First-principles data

PET-OMAD-S (machine-learned potential) run on trigonal BaMoSbO6 (space group P312) finished: lowest optical-branch frequency at the BZ center (negative for an imaginary mode) = 77.10 1/cm
MACE-MPA-0 (machine-learned potential) run on tetragonal W2CoPt (space group I4/mmm) finished: lowest optical-branch frequency at the BZ center (negative for an imaginary mode) = 110.5 1/cm
MACE-MPA-0 (machine-learned potential) run on monoclinic Sr2Bi2O2S3 (space group C2/m) finished: lowest optical-branch frequency at the BZ center (negative for an imaginary mode) = 48.30 1/cm
PET-OMat-S (machine-learned potential) run on monoclinic Bi3PS3 (space group P21/m) finished: lowest optical-branch frequency at the BZ center (negative for an imaginary mode) = 25.36 1/cm
GGA-PBEsol run on hexagonal Zr3PdAu2Zn3 (space group P-62m) finished: lowest optical-branch frequency at the BZ center (negative for an imaginary mode) = 87.28 1/cm
PET-OMat-S+D3(BJ) (machine-learned potential) run on Rb2CdZn2S4 (space group C2/m) finished: lowest optical-branch frequency at the BZ center (negative for an imaginary mode) = 40.15 1/cm
GGA-PBEsol run on rhombohedral MgBe2Zn2S5 (space group R3m) finished: lowest optical-branch frequency at the BZ center (negative for an imaginary mode) = 45.78 1/cm
GGA-PBEsol run on rhombohedral Sc4Rh2AuCu (space group R-3m) finished: lowest optical-branch frequency at the BZ center (negative for an imaginary mode) = 63.34 1/cm
MACE-MPA-0 (machine-learned potential) run on La2Sc4Ge3O2 (space group I4/mmm) finished: lowest optical-branch frequency at the BZ center (negative for an imaginary mode) = 59.59 1/cm
GGA-PBEsol run on trigonal Al3BN2P2 (space group P3m1) finished: lowest optical-branch frequency at the BZ center (negative for an imaginary mode) = 86.41 1/cm
SevenNet-0 (machine-learned potential) run on tetragonal Ca2Zn3 (space group P4/mbm) (remark: doubtful: it relaxed to a cell whose proportions differ from the given one's by over 8%) finished: lowest optical-branch frequency at the BZ center (negative for an imaginary mode) = 38.42 1/cm
SevenNet-l3i5 (machine-learned potential) run on tetragonal Co2AgAl3 (space group P4/mmm) finished: lowest optical-branch frequency at the BZ center (negative for an imaginary mode) = 44.94 1/cm
GGA-PBEsol run on Zr3Co2PdAl3 (space group P-62m) finished: lowest optical-branch frequency at the BZ center (negative for an imaginary mode) = 125.6 1/cm
Stillinger-Weber (force field) run on tetragonal Cd5SSe4 (space group I-4m2) finished: lowest optical-branch frequency at the BZ center (negative for an imaginary mode) = 55.79 1/cm
GGA-PBEsol run on monoclinic RbTlCdSe2 (space group C2/m) finished: lowest optical-branch frequency at the BZ center (negative for an imaginary mode) = 18.93 1/cm
GGA-PBEsol run on Sc2CoAl3 (space group P63/mmc) finished: lowest optical-branch frequency at the BZ center (negative for an imaginary mode) = 100.0 1/cm
r²SCAN run on trigonal Nb3CrAl2C2 (space group P3m1) finished: lowest optical-branch frequency at the BZ center (negative for an imaginary mode) = 89.31 1/cm
MACE-MPA-0 (machine-learned potential) run on tetragonal MgSeO4 (magnesium selenate) (space group I-4) finished: lowest optical-branch frequency at the BZ center (negative for an imaginary mode) = 84.91 1/cm
MACE-MPA-0 (machine-learned potential) run on rhombohedral Ta7Cr6 (space group R-3m) finished: lowest optical-branch frequency at the BZ center (negative for an imaginary mode) = 44.96 1/cm
SevenNet-0 (machine-learned potential) run on tetragonal Mg4Rh3Cu (space group I4/mmm) finished: lowest optical-branch frequency at the BZ center (negative for an imaginary mode) = 93.74 1/cm
EAM (force field) run on trigonal CoNi3Cu2 (space group P-3m1) finished: lowest optical-branch frequency at the BZ center (negative for an imaginary mode) = 111.2 1/cm
MACE-MPA-0 (machine-learned potential) run on monoclinic Sr6SeTe5 (space group C2/m) finished: lowest optical-branch frequency at the BZ center (negative for an imaginary mode) = 62.16 1/cm
MACE-MPA-0 (machine-learned potential) run on tetragonal RuCoNiAl (space group I-4m2) finished: lowest optical-branch frequency at the BZ center (negative for an imaginary mode) = 130.9 1/cm
PET-MAD-S 1.6 (machine-learned potential) run on tetragonal Ta2Mo5 (space group I4/mmm) finished: lowest optical-branch frequency at the BZ center (negative for an imaginary mode) = 71.98 1/cm
AM05 run on tetragonal HgZn2SSe2 (space group I-4m2) finished: lowest optical-branch frequency at the BZ center (negative for an imaginary mode) = 25.37 1/cm
PET-OMAD-S (machine-learned potential) run on Mg2CdZnSe4 (space group P3m1) finished: lowest optical-branch frequency at the BZ center (negative for an imaginary mode) = 30.87 1/cm
GGA-PBEsol run on YNi4ZnSn2 (space group R-3m) finished: lowest optical-branch frequency at the BZ center (negative for an imaginary mode) = 71.52 1/cm
MACE-MPA-0 (machine-learned potential) run on Pt5NiCu4 (space group P4/mmm) finished: lowest optical-branch frequency at the BZ center (negative for an imaginary mode) = 41.70 1/cm
MACE-MPA-0 (machine-learned potential) run on tetragonal Zr2Ni2GaSb (space group I-42d) finished: lowest optical-branch frequency at the BZ center (negative for an imaginary mode) = 115.1 1/cm
MACE-MPA-0 (machine-learned potential) run on Ba5SSe4 (space group Immm) finished: lowest optical-branch frequency at the BZ center (negative for an imaginary mode) = 51.40 1/cm
PET-MAD-S 1.6 (machine-learned potential) run on trigonal Sc2ZrN3 (space group P-3m1) finished: lowest optical-branch frequency at the BZ center (negative for an imaginary mode) = 164.0 1/cm
PET-OMat-S (machine-learned potential) run on hexagonal HfZrN2 (space group P63/mmc) finished: lowest optical-branch frequency at the BZ center (negative for an imaginary mode) = 80.72 1/cm